Computed values

B11 TiCu was studied in PBEsol+D3(BJ)-ATM, where its N(E) within ~0.2 eV of EF equals 0.580 states/eV per atom and its Fermi velocity averaged over the Fermi surface equals 4.060 10⁵ m/s.
Within DFT-HSE06, anti-rutile dititanium nitride (under biaxial strain of +2.4% in the (100) plane, other dimensions fixed) is found to have an energy difference ΔE with respect to the unstrained lattice of 22.08 meV atom⁻¹ and a mean in-plane stress σ∥ (positive = tensile) of 11.59 GPa.
Within DFT-r2SCAN, Ni7Cu2 in P-31m (at 12 GPa) is found to have a net magnetic moment μ of 0.5 μ_B/atom.
Within DFT-r2SCAN, RuAuNi₄Si₆ in Pmm2, no. 25 is found to have a calculated density of 7.786 g/cm^3, a mean nearest-neighbor separation of 2.334 angstrom, a length of lattice vector a of 3.013 angstrom, a b of 3.385 angstrom, a lattice constant c of 14.66 angstrom and an average Au-site bond length (12 nearest neighbors) of 2.740 angstrom.
Within DFT-PBEsol, TaP in I41md is found to have a mean atomic volume of 15 Å³/atom.
Within sX-LDA, H₆SeSBr₂ in R3m, no. 160 (biaxially strained by +0.5% in the (0001) plane) is found to have a calculated minimum direct energy gap of 5.109 eV.
In₄GaScN₆ in P3, no. 143 (at the lattice parameters of In₄GaAlN₆) was studied in LAK, where its CBM effective mass equals 0.21 mₑ.
BaHfAsPO₈ in Cm, no. 8 was studied in DFT-PBEsol (remark: doubtful), where its hole effective mass mh* harmonically averaged over directions equals 3.876 mₑ.
tetragonal dimolybdenum nitride (under uniaxial strain of +1.6% in the [110] direction) was studied in DFT-r2SCAN, where its average transverse strain equals -0.490 %.
Co₂AuCu₂In in P3m1, no. 156 was studied in DFT-PBEsol, where its calculated density equals 11.53 g/cm^3, its mean nearest-neighbor separation equals 2.547 angstrom, its length of lattice vector a equals 4.206 angstrom, its lattice constant c equals 5.235 angstrom and its average Au-site bond length (14 nearest neighbors) equals 2.766 angstrom.
W₂GaC in R3m, no. 160 was studied in SOGGA11, where its mean atomic volume equals 14 Å³/atom.
Within GW (G0W0@PBE), GaAl₆P₄As₃ in R3m, no. 160 is found to have a calculated minimum direct energy gap of 2.572 eV.